Calculations on Cr3Si (trichromium silicide) (Fm-3m, no. 225) (+3% (110) biaxial strain) with MS2 (remark: doubtful) yield a net magnetization of 0.50 μ_B/atom. Calculations on TiCo2 (P63/mmc, no. 194) with PBEsol yield a net magnetization of 0.27 μ_B/atom.